Calculated properties

formula, theory, remark, result
Fd-3m SrPd2(110) on Fd-3m MgAl2O4(110), r2SCAN+rVV10, this method failed a lab check: work of separation, work of separation W_sep 1.71 J m-2
TiO2(112) [I41/amd] covered by MnPt(110) [P4/mmm], r2SCAN+rVV10, this method failed a lab check: work of separation, work of separation W_sep 1.43 J m-2
RbSmSe2(10-14) [R-3m] covered by Si2N2O(010) [Cmc21], r2SCAN+rVV10, -, work of separation W_sep 1.77 J m-2; shortest interatomic distance across the interface 2.34 Å; interface dipole 1.93 eV
"HoS(100) [Fm-3m] covered by Sn(100) [I41/amd], lattice match 2", r2SCAN+rVV10, -, work of separation W_sep 1.17 J m-2; shortest interatomic distance across the interface 3.14 Å; interfacial contact potential 1.77 eV
"Ba5Ta4O15(0001) [P-3m1] covered by Pt(111) [Fm-3m], lattice match 2", r2SCAN+rVV10, this method failed a lab check: work of separation, work of separation W_sep 0.645 J m-2
Ag3AsS3(11-20) [R3c] covered by Al(110) [Fm-3m], r2SCAN+rVV10, this method failed a lab check: work of separation, work of separation W_sep 1.24 J m-2
InSe(0001) [P63/mmc] covered by SrMoO4(101) [I41/a], r2SCAN+rVV10, -, work of separation W_sep 0.295 J m-2; shortest interatomic distance across the interface 3.08 Å; interface dipole -0.278 eV
Ta3AlC2(0001) [P63/mmc] covered by ZrAl3(101) [I4/mmm], r2SCAN+rVV10, -, work of separation W_sep 4.03 J m-2; shortest interatomic distance across the interface 2.57 Å; interfacial contact potential -0.713 eV
ScAl3(111) [Pm-3m] covered by LaPd3(111) [Pm-3m], r2SCAN+rVV10, -, work of separation W_sep 2.72 J m-2; shortest interatomic distance across the interface 2.75 Å; interfacial contact potential -0.812 eV
"GaAs(110) [F-43m] covered by TlSbTe2(10-11) [R-3m], lattice match 3", r2SCAN+rVV10, -, work of separation W_sep 0.526 J m-2; shortest interatomic distance across the interface 2.60 Å; interface dipole -0.339 eV
"Cu(111) [Fm-3m] covered by Nb6C5(021) [C2/m], lattice match 3", r2SCAN+rVV10, -, work of separation W_sep 2.88 J m-2; shortest interatomic distance across the interface 1.99 Å; interfacial contact potential -1.56 eV
InP(110) [F-43m] covered by ScAlN2(010) [Pmc21] [wurtzite (10-10)], r2SCAN+rVV10, -, work of separation W_sep 1.24 J m-2; shortest interatomic distance across the interface 1.76 Å; interface dipole -2.68 eV
Re(0001)–corundum-type Ga2O3(0001) interface, r2SCAN+rVV10, this method failed a lab check: a work of adhesion's change between two substrates, work of separation W_sep 1.50 J m-2; work of adhesion (lesser of the work of separation and twice the metal surface energy) 1.50 J m-2; contact angle θ 122 degrees
AlGaN2(010) [Pmc21] [wurtzite (10-10)] covered by HfSi2(010) [Cmcm], r2SCAN+rVV10, this method failed a lab check: work of separation, work of separation W_sep 2.58 J m-2
"Cu2ZnSnS4(001) [I-4] covered by BaO2(001) [I4/mmm], lattice match 2", r2SCAN+rVV10, -, work of separation W_sep 0.652 J m-2; shortest interatomic distance across the interface 2.00 Å; interface dipole -1.43 eV
InSe(0001) [P63/mmc] covered by La2O2S(0001) [P-3m1], r2SCAN+rVV10, -, work of separation W_sep 0.409 J m-2; shortest interatomic distance across the interface 3.38 Å; interface dipole 0.0870 eV